formula & space group & case & theory & workfunction [eV] \\
\hline
Rh$_2$CrSn & I4/mmm, #139 & (001) surface, terminated by a half-occupied layer of CrSn, with 2 Rh beneath & r2SCAN meta-GGA & 4.23 \\